Computed values

We ran Boltzmann equation in PET-OMat, on a structure that the potential relaxed and DFT didn't on monoclinic strontium mercury uranium oxide Sr$_2$HgUO$_6$ [P2$_1$/c] (temperature: 300) and found that its coherence fraction κ$_C$/κ$_L$ at 300 K (MLIP, BTE) is 15 %, its proportion of heat-carrying phonon scattering due to 4-phonon interactions at 300 K (Peierls-Boltzmann equation, machine-learning force field) is 18 % and its Λ$_{50}$ at 300 K (phonon BTE, MLIP) is 12.5 nm.

We ran Boltzmann equation in PET-MAD, on a structure that the potential relaxed and DFT didn't on orthorhombic MgZnNI [Pmma] (temperature: 300) and found that its coherence fraction κ$_C$/κ$_L$ at 300 K (MLIP, BTE) is 3 %, its proportion of heat-carrying phonon scattering due to 4-phonon interactions at 300 K (Peierls-Boltzmann equation, machine-learning force field) is 15 % and its Λ$_{50}$ at 300 K (phonon BTE, MLIP) is 21.3 nm.